First-principles data

When Mg4SeSTe2 (I-4, #82) is calculated with PBEsol+D3, the S-wave velocity of the polycrystalline material is 1.907 km/s and the Debye temperature from elastic constants is 210.0 K.